{"compound": "a free-standing (110) film of 6 cation layers cut from rutile (P42/mnm) GeO2", "system": "2×1 cell, bare, doped with 2 Sc for Ge and 1 O vacancy per 36 Å² cell, dopants in the middle layers", "method": "LDA on r2SCAN+rVV10 geometries", "remark": "not checked against measurements", "solution energy (taking up bixbyite Sc2O3 and giving off rutile GeO2) [eV per Sc]": 1.572, "magnitude of the doping-induced change in the vacuum-level step [eV]": 0.66}